zinc-blende BP [F-43m, No. 216], N_P, neutral, 1e20 defects/cm³; PBEsol (partly with r2SCAN force constants) + T-matrix and Boltzmann transport (remark: the same calculation in r2SCAN missed its lab check); ⟨τph-def⁻¹⟩ at 1.5 THz (IFC perturbation only): 0.0024 ns⁻¹; ⟨τph-def⁻¹⟩ at 2 THz (IFC perturbation only): 0.0082 ns⁻¹; ⟨τph-def⁻¹⟩ at 3 THz (IFC perturbation only): 0.054 ns⁻¹; ⟨τph-def⁻¹⟩ at 4 THz (IFC perturbation only): 0.24 ns⁻¹; ⟨τph-def⁻¹⟩ at 6 THz (IFC perturbation only): 2.7 ns⁻¹; ⟨τph-def⁻¹⟩ at 8 THz (IFC perturbation only): 16 ns⁻¹
cubic In2O3, N_O, charge +3, 2 unpaired electrons, N relaxed off the site, no free-carrier scattering, 1e20 defects/cm³; HSE06 (partly with r2SCAN force constants) + T-matrix and Boltzmann transport (remark: the same calculation in r2SCAN missed its lab check on dopants that give free carriers; the defect's scattering is probably a little low; leaves out scattering by the defect's spin or reorientation; rough, as an atom is too loosely held to be harmonic); ⟨τph-def⁻¹⟩ at 0.5 THz (IFC perturbation only): 0.56 ns⁻¹; ⟨τph-def⁻¹⟩ at 1 THz (IFC perturbation only): 17 ns⁻¹; ⟨τph-def⁻¹⟩ at 1.5 THz (IFC perturbation only): 150 ns⁻¹; ⟨τph-def⁻¹⟩ at 2 THz (IFC perturbation only): 75 ns⁻¹; ⟨τph-def⁻¹⟩ at 3 THz (IFC perturbation only): 110 ns⁻¹; ⟨τph-def⁻¹⟩ at 4 THz (IFC perturbation only): 110 ns⁻¹
beta-Ga2O3, As_O, threefold (two tetrahedral Ga neighbors) O site, charge +1, no free-carrier scattering, 1e20 defects/cm³; r2SCAN + T-matrix and Boltzmann transport (remark: this method missed its lab check on dopants that give free carriers; the defect's scattering is probably a little low; the longest shear waves are probably too slow); ⟨τph-def⁻¹⟩ at 1 THz (IFC perturbation only): 0.38 ns⁻¹
zinc-blende GaSb [F-43m], P on Ga's site, neutral, 1e20 defects/cm³; r2SCAN + T-matrix and Boltzmann transport (remark: this method missed its lab check; rough, as its electronic state depends on the k-points); ⟨τph-def⁻¹⟩ at 0.5 THz (IFC perturbation only): 1.2 ns⁻¹; ⟨τph-def⁻¹⟩ at 1 THz (IFC perturbation only): 69 ns⁻¹; ⟨τph-def⁻¹⟩ at 1.5 THz (IFC perturbation only): 94 ns⁻¹; ⟨τph-def⁻¹⟩ at 2 THz (IFC perturbation only): 43 ns⁻¹; ⟨τph-def⁻¹⟩ at 3 THz (IFC perturbation only): 13 ns⁻¹
zinc-blende AlAs, Zn_Al, charge -1, no free-carrier scattering, 1e20 defects/cm³; PBEsol (partly with r2SCAN force constants) + T-matrix and Boltzmann transport (remark: the same calculation in r2SCAN missed its lab check on dopants that give free carriers; the defect's scattering is probably a little low); ⟨τph-def⁻¹⟩ at 0.5 THz (IFC perturbation only): 0.0017 ns⁻¹; ⟨τph-def⁻¹⟩ at 1 THz (IFC perturbation only): 0.029 ns⁻¹; ⟨τph-def⁻¹⟩ at 1.5 THz (IFC perturbation only): 0.24 ns⁻¹; ⟨τph-def⁻¹⟩ at 2 THz (IFC perturbation only): 3.0 ns⁻¹; ⟨τph-def⁻¹⟩ at 3 THz (IFC perturbation only): 18 ns⁻¹; ⟨τph-def⁻¹⟩ at 4 THz (IFC perturbation only): 18 ns⁻¹
wurtzite GaN [P63mc], Ru on Ga's site, charge +1, no free-carrier scattering, 1e20 defects/cm³; HSE06 (partly with r2SCAN force constants) + T-matrix and Boltzmann transport (remark: the same calculation in r2SCAN missed its lab check on dopants that give free carriers; the defect's scattering is probably a little low; from a small supercell, whose images affect the defect strongly); ⟨τph-def⁻¹⟩ at 1 THz (IFC perturbation only): 0.016 ns⁻¹; ⟨τph-def⁻¹⟩ at 1.5 THz (IFC perturbation only): 0.093 ns⁻¹; ⟨τph-def⁻¹⟩ at 2 THz (IFC perturbation only): 0.35 ns⁻¹; ⟨τph-def⁻¹⟩ at 3 THz (IFC perturbation only): 3.5 ns⁻¹; ⟨τph-def⁻¹⟩ at 4 THz (IFC perturbation only): 49 ns⁻¹; ⟨τph-def⁻¹⟩ at 6 THz (IFC perturbation only): 27 ns⁻¹
3C-SiC [F-43m, No. 216], La_Si, charge -1, no free-carrier scattering, 1e20 defects/cm³; HSE06 (partly with r2SCAN force constants) + T-matrix and Boltzmann transport (remark: the same calculation in r2SCAN missed its lab check on dopants that give free carriers; the defect's scattering is probably a little low; from a small supercell, whose images affect the defect strongly); ⟨τph-def⁻¹⟩ at 2 THz (IFC perturbation only): 0.77 ns⁻¹; ⟨τph-def⁻¹⟩ at 3 THz (IFC perturbation only): 5.2 ns⁻¹; ⟨τph-def⁻¹⟩ at 4 THz (IFC perturbation only): 33 ns⁻¹; ⟨τph-def⁻¹⟩ at 6 THz (IFC perturbation only): 370 ns⁻¹; ⟨τph-def⁻¹⟩ at 8 THz (IFC perturbation only): 150 ns⁻¹; ⟨τph-def⁻¹⟩ at 12 THz (IFC perturbation only): 55 ns⁻¹
diamond-cubic Ge [Fd-3m], Bi on Ge's site, charge +1, no free-carrier scattering, 1e20 defects/cm³; HSE06 (partly with r2SCAN force constants) + T-matrix and Boltzmann transport (remark: the same calculation in r2SCAN missed its lab check on dopants that give free carriers); ⟨τph-def⁻¹⟩ at 0.5 THz (IFC perturbation only): 0.0036 ns⁻¹; ⟨τph-def⁻¹⟩ at 1 THz (IFC perturbation only): 0.070 ns⁻¹; ⟨τph-def⁻¹⟩ at 1.5 THz (IFC perturbation only): 0.69 ns⁻¹; ⟨τph-def⁻¹⟩ at 2 THz (IFC perturbation only): 16 ns⁻¹; ⟨τph-def⁻¹⟩ at 3 THz (IFC perturbation only): 17 ns⁻¹; ⟨τph-def⁻¹⟩ at 4 THz (IFC perturbation only): 4.8 ns⁻¹
alpha-Al2O3 [R-3c, No. 167], Co_Al, charge -1, 3 unpaired electrons, no free-carrier scattering, 1e20 defects/cm³; r2SCAN + T-matrix and Boltzmann transport (remark: this method missed its lab check on dopants that give free carriers; the defect's scattering is probably a little low; leaves out scattering by the defect's spin or reorientation); ⟨τph-def⁻¹⟩ at 2 THz (IFC perturbation only): 0.12 ns⁻¹; ⟨τph-def⁻¹⟩ at 3 THz (IFC perturbation only): 0.62 ns⁻¹; ⟨τph-def⁻¹⟩ at 4 THz (IFC perturbation only): 2.1 ns⁻¹; ⟨τph-def⁻¹⟩ at 6 THz (IFC perturbation only): 17 ns⁻¹; ⟨τph-def⁻¹⟩ at 8 THz (IFC perturbation only): 50 ns⁻¹; ⟨τph-def⁻¹⟩ at 12 THz (IFC perturbation only): 95 ns⁻¹
ZnInGaO4 [R3m, No. 160], Al_Zn, ordered model, charge +1, no free-carrier scattering, 1e20 defects/cm³; PBEsol (partly with r2SCAN force constants) + T-matrix and Boltzmann transport (remark: the same calculation in r2SCAN missed its lab check on dopants that give free carriers; the defect's scattering is probably a little low; the real, disordered material conducts heat much less well); ⟨τph-def⁻¹⟩ at 0.5 THz (IFC perturbation only): 0.0085 ns⁻¹; ⟨τph-def⁻¹⟩ at 1 THz (IFC perturbation only): 0.13 ns⁻¹; ⟨τph-def⁻¹⟩ at 1.5 THz (IFC perturbation only): 0.79 ns⁻¹; ⟨τph-def⁻¹⟩ at 2 THz (IFC perturbation only): 3.8 ns⁻¹; ⟨τph-def⁻¹⟩ at 3 THz (IFC perturbation only): 15 ns⁻¹; ⟨τph-def⁻¹⟩ at 4 THz (IFC perturbation only): 28 ns⁻¹
monoclinic HfO2 [P2_1/c, No. 14], Na_Hf, charge -3, no free-carrier scattering, 1e20 defects/cm³; HSE06 (partly with r2SCAN force constants) + T-matrix and Boltzmann transport (remark: the same calculation in r2SCAN missed its lab check on dopants that give free carriers; the defect's scattering is probably a little low; the host's anharmonic force constants fit less well than usual); ⟨τph-def⁻¹⟩ at 1.5 THz (IFC perturbation only): 7.6 ns⁻¹; ⟨τph-def⁻¹⟩ at 2 THz (IFC perturbation only): 53 ns⁻¹; ⟨τph-def⁻¹⟩ at 3 THz (IFC perturbation only): 110 ns⁻¹; ⟨τph-def⁻¹⟩ at 4 THz (IFC perturbation only): 87 ns⁻¹; ⟨τph-def⁻¹⟩ at 6 THz (IFC perturbation only): 120 ns⁻¹; ⟨τph-def⁻¹⟩ at 8 THz (IFC perturbation only): 110 ns⁻¹
diamond cubic Si, Mn_Si, neutral, 3 unpaired electrons, 1e20 defects/cm³; r2SCAN + T-matrix and Boltzmann transport (remark: this method missed its lab check; leaves out scattering by the defect's spin or reorientation; rough, as its electronic state depends on the k-points; sensitive to a small gap between the defect's levels); ⟨τph-def⁻¹⟩ at 1 THz (IFC perturbation only): 13 ns⁻¹; ⟨τph-def⁻¹⟩ at 1.5 THz (IFC perturbation only): 430 ns⁻¹; ⟨τph-def⁻¹⟩ at 2 THz (IFC perturbation only): 460 ns⁻¹; ⟨τph-def⁻¹⟩ at 3 THz (IFC perturbation only): 120 ns⁻¹; ⟨τph-def⁻¹⟩ at 4 THz (IFC perturbation only): 170 ns⁻¹; ⟨τph-def⁻¹⟩ at 6 THz (IFC perturbation only): 130 ns⁻¹
cubic diamond (C), Au_C, charge -1, 2 unpaired electrons, no free-carrier scattering, 1e20 defects/cm³; PBEsol (partly with r2SCAN force constants) + T-matrix and Boltzmann transport (remark: the same calculation in r2SCAN missed its lab check on dopants that give free carriers; leaves out scattering by the defect's spin or reorientation; rough, as its spin state depends on the k-points); ⟨τph-def⁻¹⟩ at 4 THz (IFC perturbation only): 33 ns⁻¹; ⟨τph-def⁻¹⟩ at 6 THz (IFC perturbation only): 910 ns⁻¹; ⟨τph-def⁻¹⟩ at 8 THz (IFC perturbation only): 300 ns⁻¹; ⟨τph-def⁻¹⟩ at 12 THz (IFC perturbation only): 100 ns⁻¹; ⟨τph-def⁻¹⟩ at 16 THz (IFC perturbation only): 180 ns⁻¹; ⟨τph-def⁻¹⟩ at 24 THz (IFC perturbation only): 110 ns⁻¹
wurtzite ZnO [P63mc], Nb on Zn's site, charge +3, no free-carrier scattering, 1e20 defects/cm³; r2SCAN + T-matrix and Boltzmann transport (remark: this method missed its lab check on dopants that give free carriers; the defect's scattering is probably a little low; the change in the bonds probably reaches beyond the atoms calculated; the longest shear waves are probably too slow); ⟨τph-def⁻¹⟩ at 0.5 THz (IFC perturbation only): 0.52 ns⁻¹; ⟨τph-def⁻¹⟩ at 1 THz (IFC perturbation only): 4.9 ns⁻¹
cubic BN, As_i, charge +3, no free-carrier scattering, 1e20 defects/cm³; PBEsol (partly with r2SCAN force constants) + T-matrix and Boltzmann transport (remark: the same calculation in r2SCAN missed its lab check on dopants that give free carriers; the defect's scattering is probably a little low); ⟨τph-def⁻¹⟩ at 3 THz (IFC perturbation only): 1.4 ns⁻¹; ⟨τph-def⁻¹⟩ at 4 THz (IFC perturbation only): 4.9 ns⁻¹; ⟨τph-def⁻¹⟩ at 6 THz (IFC perturbation only): 40 ns⁻¹; ⟨τph-def⁻¹⟩ at 8 THz (IFC perturbation only): 250 ns⁻¹; ⟨τph-def⁻¹⟩ at 12 THz (IFC perturbation only): 250 ns⁻¹; ⟨τph-def⁻¹⟩ at 16 THz (IFC perturbation only): 160 ns⁻¹
w-AlN, Ru_Al, charge +1, no free-carrier scattering, 1e20 defects/cm³; PBEsol (partly with r2SCAN force constants) + T-matrix and Boltzmann transport (remark: the same calculation in r2SCAN missed its lab check on dopants that give free carriers; the defect's scattering is probably a little low; from a small supercell, whose images affect the defect strongly); ⟨τph-def⁻¹⟩ at 2 THz (IFC perturbation only): 0.62 ns⁻¹; ⟨τph-def⁻¹⟩ at 3 THz (IFC perturbation only): 5.3 ns⁻¹; ⟨τph-def⁻¹⟩ at 4 THz (IFC perturbation only): 65 ns⁻¹; ⟨τph-def⁻¹⟩ at 6 THz (IFC perturbation only): 70 ns⁻¹; ⟨τph-def⁻¹⟩ at 8 THz (IFC perturbation only): 73 ns⁻¹; ⟨τph-def⁻¹⟩ at 12 THz (IFC perturbation only): 54 ns⁻¹